Simulation summary

With HSE06 on r2SCAN geometries, we obtain for an In atom (bonded to 5 O; 2.62 Å from the defect) at an O vacancy holding two H (charge 0; as two H on metals; the missing O was bonded to 3 In and 1 Zn; nearest metals In at 1.8 Å, Zn at 2.0 Å, In at 2.2 Å, In at 2.6 Å and Ga at 3.5 Å) in amorphous InGaZnO4 (remark: such values missed their lab check, which had only other elements; a learned potential made the glass; includes a lasting rearrangement of the glass) a quadrupole coupling C_Q of ¹¹⁵In of -246 MHz.